Formula & Case & Theory & Result \\
\hline
reactant complex for protolysis of Ni(acac)2 by HN(CH3)2 in the gas phase, releasing Hacac and leaving Ni(N(CH3)2)(acac) & triplet; Hacac: acetylacetone (enol), acac: acetylacetonate & ωB97X-V & Ni-O distance (bond that the reaction breaks) 1.99 Å; Ni-O Mayer bond order (bond that the reaction breaks) 0.94; H-N distance (bond that the reaction breaks) 1.02 Å; H-N Mayer bond order (bond that the reaction breaks) 0.96; Ni-N distance (bond that the reaction forms) 2.08 Å; Ni-N Mayer bond order (bond that the reaction forms) 0.41 \\
NiCl2(g) + CH3C(O)OH(g) → Ni(CH3C(O)O)Cl(g) + HCl(g) & - & ωB97X-D3(BJ) & Ni-O distance (new bond in the first product) 1.98 Å; Ni-O Mayer bond order (new bond in the first product) 1.08; Hirshfeld charge on the Ni in the first product 0.46 e; H-Cl distance (new bond in the second product) 1.28 Å; H-Cl Mayer bond order (new bond in the second product) 0.99 \\